First-principles data

Task: estimate the r²SCAN result for alpha′-FeCo.
Answer: nearest neighbours (Fe–Co) 2.46 Å